Simulation summary

Calculations on a Si•(Si₂O) dangling bond near the SiO2/Si0.75Ge0.25(001) interface with the Si0.75Ge0.25 held to the Si in-plane lattice (0.7 Å into the Si0.75Ge0.25 from interface 2, total charge 0, reaction: Si-H + H′2 → Si-H′ + HH′) with HISS (remark: one path at one site in one model; the same calculation in HSE06 missed its lab check) yield a forward barrier of 1.66 eV. With HISS, we obtain for a Si dangling bond (backed by two N and one O) near the interface of Si4O5N2 on Si(001) (1.9 Å into the amorphous Si4O5N2 from interface 1, total charge 0, reaction: Si-H + NH3 → Si-NH2 + H2) (remark: one path at one site in one model; a route with other bond changes is lower; an end point may not be fully relaxed; more than one step, with one saddle converged; the path dips below its start; not checked against measurements) a forward barrier of 2.53 eV. Calculations on O vacancy in the vicinity of the a-InGaZnO4/a-HfO2 interface (2.0 Å into the amorphous InGaZnO4 from interface 2, total charge 0, reaction: the O vacancy + H2 → 2 H on its cations) with hybrid DFT (HSE06) (remark: one path at one site in one model; not checked against measurements) yield a forward barrier of 0.89 eV, a reverse barrier of 1.14 eV and a reaction energy (final less initial state) of -0.25 eV. With DFT (r2SCAN), we obtain for a Si dangling bond (backed by three Si, a centre of the Pb family) near the interface of SiO2 on Si(110) (0.9 Å into the Si from interface 1, total charge 0, reaction: Si• + HCl → Si-Cl + H) (remark: one path at one site in one model; the released atom ends up bonded, not free; not checked against measurements) a forward barrier of 0.18 eV, a reverse barrier of 1.18 eV and a reaction energy (final less initial state) of -1.00 eV. Calculations on an N dangling bond (backed by two Si) near the interface of Si2N2O on Si(001) (4.6 Å into the amorphous Si2N2O from interface 1, total charge 0, reaction: N-H → bare N + H on a nearby anion) with hybrid DFT (HSE06) (remark: one path at one site in one model; not checked against measurements) yield a forward barrier of 2.79 eV, a reverse barrier of 0.82 eV and a reaction energy (final less initial state) of 1.98 eV. Calculations on a Ga DB backed by three N atoms near the interface of Si3N4 with the polar faces of GaN (0.6 Å into the GaN from interface 1, the Ga face, (0001), of GaN against Si3N4, total charge 0, reaction: Ga• + H2 → Ga-H + H) with DFT (r2SCAN) (remark: one path at one site in one model; the released atom ends up bonded, not free; the H2 is bound to the site; not checked against measurements) yield a forward barrier of 0.61 eV, a reverse barrier of 1.27 eV and a reaction energy (final less initial state) of -0.66 eV. With HISS, we obtain for an O vacancy near the interface of SiO2 on the (0001) and (000-1) faces of 4H-SiC (3.5 Å into the amorphous SiO2 from interface 1, the Si face, (0001), of 4H-SiC against SiO2, total charge 0, reaction: Si-Si + H2 → Si-H + H-Si) (remark: one path at one site in one model; not checked against measurements) a forward barrier of 1.99 eV, a reverse barrier of 3.37 eV and a reaction energy (final less initial state) of -1.38 eV. With DFT (r2SCAN), we obtain for a Ga DB backed by three N atoms near the interface of Si3N4 with the polar faces of Al0.25Ga0.75N (0.6 Å into the Al0.25Ga0.75N from interface 1, the metal face, (0001), of Al0.25Ga0.75N against Si3N4, total charge +1, reaction: Ga-H + H on an anion → bare Ga + H2) (remark: one path at one site in one model; not checked against measurements) a forward barrier of 1.30 eV, a reverse barrier of 0.39 eV and a reaction energy (final less initial state) of 0.92 eV. Calculations on an O vacancy near the interface of amorphous HfO2 on amorphous SiO2 (1.5 Å into the amorphous SiO2 from interface 1, total charge +2, reaction: H in the O vacancy + H on a nearby anion → the vacancy + H2) with HISS (remark: one path at one site in one model; more than one step, with one saddle converged; the reactants have a lower arrangement; not checked against measurements) yield a forward barrier of 1.25 eV. Calculations on DB_Si (Ge2O back-bond configuration) near the Si0.75Ge0.25(001)/SiO2/HfO2 interface (Si0.75Ge0.25 at the in-plane lattice constant of Si) (0.4 Å into the Si0.75Ge0.25 from interface 4, the lower (001) face of Si0.75Ge0.25 against SiO2, total charge 0, reaction: among the atoms of Si-H + HCl, a step that breaks Si-H, O-H and Hf-Cl and forms Si-Cl and H-H) with HISS (remark: one path at one site in one model; a more direct path may be much lower; not checked against measurements) yield a forward barrier of 2.48 eV. With HISS, we obtain for an O vacancy near the interface of Al2O3 on As-terminated GaAs(001) (1.8 Å into the amorphous Al2O3 from interface 1, the upper As-terminated (001) face of GaAs against Al2O3, total charge +1, reaction: H in the O vacancy → the vacancy + H on a nearby anion) (remark: one path at one site in one model; not checked against measurements) a forward barrier of 2.29 eV, a reverse barrier of 1.07 eV and a reaction energy (final less initial state) of 1.21 eV. Calculations on a Si dangling bond (backed by two Si and one O) near the interface of HfO2/SiO2 on Si(001) (model 2) (0.5 Å into the Si from interface 1, the upper (001) face of Si against SiO2, total charge 0, reaction: Si• + H2 → Si-H + H) with hybrid DFT (HSE06) (remark: one path at one site in one model; the released atom ends up bonded, not free; this method missed its lab check) yield a forward barrier of 0.87 eV, a reverse barrier of 1.88 eV and a reaction energy (final less initial state) of -1.01 eV.